First-principles data

The reaction N-[C6H12BO2]* + MoO2Cl2 → N-MoOCl2(O[C6H12BO2])* at a full inhibitor layer of pinacolborane (bound by HBpin + H* → BC6H12O2* + H2; 1.7 per nm²) on a-Si3N4 with an areal density of 4.3 per nm² for NH2 and 4.3 per nm² for NH (cell footprint 1.16 nm², gas pressure set to 10 Pa) was studied in transition-state theory on optB88-vdW//r2SCAN+rVV10 (remark: not checked against measurements; its edge-sharing tetrahedra may be unusually reactive; one patch of a glass that a learned potential made; the product can fall back, so it assumes a further step that takes 1 s; the slab has a lower form; with estimated vibrations), where its common logarithm of the net per-site reaction rate in s⁻¹ at 250 °C, competition from other reactions ignored equals -7.8, its common logarithm of the net per-site reaction rate in s⁻¹ at 400 °C, competition from other reactions ignored equals -9.2 and its common logarithm of the net per-site reaction rate in s⁻¹ at 550 °C, competition from other reactions ignored equals -10.2.

The reaction OH* + CF3C2H4SH → C3H4F3S* + H2O on methyl-terminated amorphous SiO2 with residual OH (2.8 Si-CH3 and 1.4 OH per nm²), a model of SiOCH (cell footprint 1.45 nm², gas pressure set to 10 Pa) was studied in transition-state theory on optB88-vdW//r2SCAN+rVV10 (remark: r2SCAN+rVV10 missed its lab check on sticking probabilities; one patch of a glass that a learned potential made; the slab may have a lower form), where its common logarithm of the net per-site reaction rate in s⁻¹ at 150 °C, competition from other reactions ignored equals -12.1, its common logarithm of the net per-site reaction rate in s⁻¹ at 250 °C, competition from other reactions ignored equals -10.1, its common logarithm of the net per-site reaction rate in s⁻¹ at 350 °C, competition from other reactions ignored equals -8.7 and its common logarithm of the net per-site reaction rate in s⁻¹ at 450 °C, competition from other reactions ignored equals -7.7.

The reaction Hf(NMe2)4 → C8H23HfN4* + H* (by C-H scission; Hf(NMe2)4 = tetrakis(dimethylamido)hafnium) at a full inhibitor layer of (dimethylamino)trimethylsilane (bound by SiMe3(NMe2) → SiC5H14N* + ½ H2; 1.9 per nm²), less one molecule per cell, on clean ruthenium (0001) surface (cell footprint 1.57 nm², gas pressure set to 10 Pa) was studied in transition-state theory on r2SCAN+rVV10 (remark: not checked against measurements; an unconfirmed saddle; the inhibitors move aside, over an unknown barrier; with estimated vibrations), where its common logarithm of the net per-site reaction rate in s⁻¹ at 150 °C, competition from other reactions ignored equals 4.1, its common logarithm of the net per-site reaction rate in s⁻¹ at 250 °C, competition from other reactions ignored equals 4.1 and its common logarithm of the net per-site reaction rate in s⁻¹ at 350 °C, competition from other reactions ignored equals 4.0.